- Cu on Al in CHA-type silica with 3 Ge: PBE-D3 binding of N2 63.5 kJ/mol, binding of CO2 37.4 kJ/mol, density 1.87 g/cm³, largest sphere that passes 3.1 Å